Simulation summary

Pt (space group Fm-3m), interstitial Br, under 1 bar each of HBr and H2, if no compound forms
functional: r2SCAN+rVV10 on rescaled r2SCAN geometries
remark: not checked against measurements; run without spin, though r2SCAN would give the crystal moments; the small cell strains the interstitial, raising its energy
log10 of the bromine solubility (atoms per host atom) at 100 °C: -104.5
log10 of the bromine solubility (atoms per host atom) at 400 °C: -60.4
log10 of the bromine solubility (atoms per host atom) at 800 °C: -39.8